HSE06 run on PdPtBa4Br2 in P2/m, #10, neutral Br self-interstitial, cell size N_atoms = 32 finished: D(E) averaged from about 0.4 eV below to about 0.4 eV above E_F = 0.458 states/eV per atom
HSE06+D3(BJ) run on MoWS2Te2 in P2_1/m, #11, Bi atom occupying a Mo lattice site, 1 out of 4 finished: D(E) averaged from about 0.4 eV below to about 0.4 eV above E_F = 0.216 states/eV per atom